Simulation summary

crystal  symmetry  case  functional  result
Y₂Ce₂O₇  No. 227  -  r²SCAN  heat of formation -3.6 eV/atom
Hf2TaC3  Pnma  interstitial F  r²SCAN  net spin moment change of the simulation cell after inserting one fluorine atom 0.00 μ_B
MgRbBO₃  No. 198  -  DD-RSH-CAM with spin-orbit coupling  offset of the lowest direct gap above the band gap calculated with DD-RSH-CAM 0.15 eV
Al₂TeO₆  No. 136  -  r2SCAN, for its lowest face  surface energy 1.52 J m-2; surface ionization energy 7.43 eV